Computed values

Ru(acac)2(CO)$_2$* → Ru(acac)(CO)$_2$* + acac* on Ru(0001) with 5.7 NH nm⁻² preadsorbed, 1.59 nm² cell, acac: acetylacetonate
functional: harmonic transition-state theory on optB88-vdW//rev-vdW-DF2
remark: the same calculation in rev-vdW-DF2 missed its lab check on clean surfaces' barriers; DFT didn't follow the whole path; may be too fast, as any rise to the separated fragments isn't counted
log10(k$_1$/s⁻¹), forward step, T = 200 °C: 5.2
log10(k$_1$/s⁻¹), forward step, T = 300 °C: 6.8
log10(k$_1$/s⁻¹), forward step, T = 400 °C: 7.9